DFT results

crystal, case, method, remark, result
bare TiN(100), "reaction Ru(EtCp)2 → C14H17Ru* + H* (by C-H scission, on the surface's metal atoms; Ru(EtCp)2 = bis(ethylcyclopentadienyl)ruthenium) at a full inhibitor layer of butylsilane (bound by SiH3(nBu) → SiC4H11* + ½ H2; 5.6 per nm²), 1.78 nm² cell, gas at 10 Pa", transition-state theory on rev-vdW-DF2//r2SCAN+rVV10, "not checked against measurements; a structure isn't fully relaxed; from a constrained structure, not a true saddle; the inhibitors move aside, over an unknown barrier; with estimated vibrations", "Arrhenius activation energy for reaction from the adsorbed state (250 °C) 6.62 eV; log10 of the surface reaction rate constant relative to the adsorbed state, k in s⁻¹, T = 250 °C -50.2; log10 of the reaction probability at 250 °C -65.5"
"NH₂/NH-terminated amorphous Si₃N₄ (4.3 NH₂/nm², 4.3 NH/nm²)", "reaction N-H* + Ir(MeCp)(chd) → N-Ir(chd)* + MeCpH (Ir(MeCp)(chd) = (1,3-cyclohexadiene)(methylcyclopentadienyl)iridium), 10 Pa gas pressure, 1.16 nm² cell", transition-state theory on optB88-vdW//r2SCAN+rVV10, r2SCAN+rVV10 missed its lab check on sticking probabilities; a higher saddle may lie on the way; its edge-sharing tetrahedra may be unusually reactive; one patch of a glass that a learned potential made; the slab has a lower form, "Arrhenius activation energy for reaction from the adsorbed state (250 °C) 1.65 eV; log10 of the surface reaction rate constant relative to the adsorbed state, k in s⁻¹, T = 250 °C -3.9; log10 of the reaction probability at 250 °C -12.7"
(0001) surface of cobalt with all fcc hollow sites occupied by hydrogen atoms, "reaction Ru(tmm)(CO)3 → C7H5O3Ru* + H* (by C-H scission; Ru(tmm)(CO)3 = tricarbonyl(trimethylenemethane)ruthenium), 10 Pa gas pressure, 0.84 nm² cell", transition-state theory on rev-vdW-DF2//r2SCAN+rVV10, this method missed its lab check on sticking probabilities; another reaction may be faster; with estimated vibrations, "Arrhenius activation energy for reaction from the adsorbed state (250 °C) 2.20 eV; log10 of the surface reaction rate constant relative to the adsorbed state, k in s⁻¹, T = 250 °C -10.1; log10(k_−1/s⁻¹) for the reverse step at 250 °C 8.9; log10 of the reaction probability at 250 °C -23.9"
bare amorphous HfO2, "reaction O-[C3H9Si]* + Hf(NMe2)4 → O-Hf(NMe2)3* + [C3H9Si]NMe2 (Hf(NMe2)4 = tetrakis(dimethylamido)hafnium) at a full inhibitor layer of (dimethylamino)trimethylsilane (bound by SiMe3(NMe2) → SiC3H9* + C2H6N*; 0.8 per nm²), 1.19 nm² cell, gas at 10 Pa", transition-state theory on ωB97M-V//r2SCAN+rVV10, not checked against measurements; one patch of a glass that a learned potential made; with estimated vibrations, "Arrhenius activation energy for reaction from the adsorbed state (250 °C) 1.41 eV; log10 of the surface reaction rate constant relative to the adsorbed state, k in s⁻¹, T = 250 °C -0.5; log10(k_−1/s⁻¹) for the reverse step at 250 °C -0.9; log10 of the reaction probability at 250 °C -4.3"
"methylated a-SiO₂ slab modeling SiOCH, bearing 2.8 Si-CH₃ groups and 1.4 OH groups per nm²", "reaction C10H23Si* + H2 → C10H24Si + H* at a full inhibitor layer of (dimethylamino)dimethyl(octyl)silane (bound by SiMe2(nOct)(NMe2) + H* → SiC10H23* + C2H7N; 0.7 per nm²), 10 Pa gas pressure, 1.45 nm² cell", transition-state theory on r2SCAN+rVV10, this method missed its lab check on layers' densities and losses; crowded by its periodic images; one patch of a glass that a learned potential made; the slab may have a lower form, "Arrhenius activation energy for reaction from the adsorbed state (250 °C) 2.61 eV; log10(ν / s⁻¹) of the reaction out of the adsorbed state at 250 °C 11.0; log10 of the surface reaction rate constant relative to the adsorbed state, k in s⁻¹, T = 250 °C -14.1; log10(k_−1/s⁻¹) for the reverse step at 250 °C -2.9; log10 of the reaction probability at 250 °C -27.2"
bare Cu(111) slab, "reaction TiI4 → TiI3* + I*, 10 Pa gas pressure, 0.88 nm² cell", transition-state theory on optB88-vdW//r2SCAN+rVV10, r2SCAN+rVV10 missed its lab check on sticking probabilities, "Arrhenius activation energy for reaction from the adsorbed state (250 °C) 0.16 eV; log10 of the surface reaction rate constant relative to the adsorbed state, k in s⁻¹, T = 250 °C 10.9; log10(k_−1/s⁻¹) for the reverse step at 250 °C 9.9; log10(r_fwd / s⁻¹) per site at 250 °C, reverse reaction neglected 4.0"
bare Ru(0001) slab, "reaction Ru(tmm)(CO)3 → Ru(tmm)(CO)2* + CO* (Ru(tmm)(CO)3 = tricarbonyl(trimethylenemethane)ruthenium) at a full inhibitor layer of diethyl sulfide (bound by Et2S → C2H5S* + C2H5*; 2.5 per nm²), 10 Pa gas pressure, 1.57 nm² cell", transition-state theory on r2SCAN+rVV10, "not checked against measurements; from a constrained structure, not a true saddle; the inhibitors move aside, over an unknown barrier; the top may be a constrained point on the way into the layer; with estimated vibrations", "Arrhenius activation energy for reaction from the adsorbed state (250 °C) 0.98 eV; log10(ν / s⁻¹) of the reaction out of the adsorbed state at 250 °C 12.8; log10 of the surface reaction rate constant relative to the adsorbed state, k in s⁻¹, T = 250 °C 3.4; log10(k_−1/s⁻¹) for the reverse step at 250 °C -9.5; log10 of the reaction probability at 250 °C -8.7"
bare W(110), "reaction WF6 → WF5* + F* at a full inhibitor layer of butanethiol (bound by BuSH → C4H9S* + ½ H2; 6.1 per nm²), less one molecule per cell,, 1.48 nm² cell, gas at 10 Pa", transition-state theory on rev-vdW-DF2//r2SCAN+rVV10, "not checked against measurements; a lower path may exist; from a constrained structure, not a true saddle; the inhibitors move aside, over an unknown barrier; the reference layer relaxed to a lower form; the top may be a constrained point on the way into the layer; with estimated vibrations", "Arrhenius activation energy for reaction from the adsorbed state (400 °C) 1.09 eV; log10 of the surface reaction rate constant relative to the adsorbed state, k in s⁻¹, T = 400 °C 6.2; log10(k_−1/s⁻¹) for the reverse step at 400 °C 1.6; log10(r_fwd / s⁻¹) per site at 400 °C, reverse reaction neglected 2.7"
bare Ir(111) slab, "reaction [C5H14NSi]* + HfCl4 → Cl* + [C5H14NSi]HfCl3* at a full inhibitor layer of (dimethylamino)trimethylsilane (bound by SiMe3(NMe2) → SiC5H14N* + ½ H2; 1.9 per nm²), 10 Pa gas pressure, 1.59 nm² cell", transition-state theory on rev-vdW-DF2//r2SCAN+rVV10, not checked against measurements; a higher saddle may lie on the way; an unconfirmed saddle; with estimated vibrations, Arrhenius activation energy for reaction from the adsorbed state (250 °C) 0.45 eV
bare W-terminated (0001) surface of WC, "reaction Ru(tmm)(CO)3 → C7H5O3Ru* + H* (by C-H scission; Ru(tmm)(CO)3 = tricarbonyl(trimethylenemethane)ruthenium) at a full inhibitor layer of aniline (bound by aniline → C6H6N* + ½ H2; 3.4 per nm²), less one molecule per cell,, 10 Pa gas pressure, 0.88 nm² cell", transition-state theory on rev-vdW-DF2//r2SCAN+rVV10, not checked against measurements; the layer has a lower form; with estimated vibrations, "Arrhenius activation energy for reaction from the adsorbed state (250 °C) 0.28 eV; log10 of the surface reaction rate constant relative to the adsorbed state, k in s⁻¹, T = 250 °C 10.7; log10(k_−1/s⁻¹) for the reverse step at 250 °C 3.3; log10 of the reaction probability at 250 °C 0.0"
"Al₂O₃ (amorphous, 7.2 surface F per nm²)", "reaction [C6H6N]H* + Ru(EtCp)2 → [C6H6N]Ru(EtCp)* + EtCpH (Ru(EtCp)2 = bis(ethylcyclopentadienyl)ruthenium) at a full inhibitor layer of aniline (bound by aniline → aniline*; 0.9 per nm²), 10 Pa gas pressure, 1.11 nm² cell", transition-state theory on optB88-vdW//r2SCAN+rVV10, not checked against measurements; an unconfirmed saddle; one patch of a glass that a learned potential made; the slab has a lower form; with estimated vibrations, "Arrhenius activation energy for reaction from the adsorbed state (250 °C) 1.94 eV; log10 of the surface reaction rate constant relative to the adsorbed state, k in s⁻¹, T = 250 °C -5.2; log10(k_−1/s⁻¹) for the reverse step at 250 °C 7.6; log10 of the reaction probability at 250 °C -14.3"
bare Mo(110) slab, "reaction MoF6 → MoF6* (between the inhibitors) at a full inhibitor layer of trimethoxy(propyl)silane (bound by Si(nPr)(OMe)3 → SiC5H13O2* + CH2O* + ½ H2; 2.0 per nm²), 10 Pa gas pressure, 1.54 nm² cell", transition-state theory on r2SCAN+rVV10, "not checked against measurements; from a constrained structure, not a true saddle; the adsorbed precursor is ionized, so this holds only at about one per cell; the top may be a constrained point on the way into the layer; with estimated vibrations", "Arrhenius activation energy for reaction from the adsorbed state (400 °C) 0.30 eV; log10(ν / s⁻¹) of the reaction out of the adsorbed state at 400 °C 12.2; log10 of the surface reaction rate constant relative to the adsorbed state, k in s⁻¹, T = 400 °C 9.9"
"a-MoO₃ (4.1 OH nm⁻²), modelling the native oxide of molybdenum, bearing the surface product of O-H* + MoF₆ → O-MoF₅* + HF", "reaction MoF5* + H2 → MoHF4* + HF, 10 Pa gas pressure, 1.46 nm² cell", transition-state theory on ωB97M-V//r2SCAN+rVV10, "not checked against measurements; from a constrained structure, not a true saddle; one patch of a glass that a learned potential made; the precursor's own reaction is doubtful; with estimated vibrations", "Arrhenius activation energy for reaction from the adsorbed state (250 °C) 1.58 eV; log10 of the surface reaction rate constant relative to the adsorbed state, k in s⁻¹, T = 250 °C -3.7; log10 of the reaction probability at 250 °C -16.3"